1. rhombohedral AsP7 (R3): HSE06 calculated band-gap energy 1.39 eV
2. trigonal Mg2As2Te2Se3 (P-3m1): HSE06 calculated band-gap energy 1.29 eV